{"formula": "half-Heusler ScPtSb", "xc": "HSE", "computed band gap [eV]": 1.06}
{"formula": "Be2Cd3Se5", "sg": "R3m, No. 160", "xc": "DD-r2SCANH", "computed band gap [eV]": 2.30}
{"formula": "MoAgPt", "sg": "I4mm, No. 107", "case": "at the lattice parameters of MoRhPt", "xc": "rSCAN", "computed band gap [eV]": 0.00}
{"formula": "SrCo2Ge2", "sg": "I4/mmm, No. 139", "xc": "r²SCAN", "computed band gap [eV]": 0.00}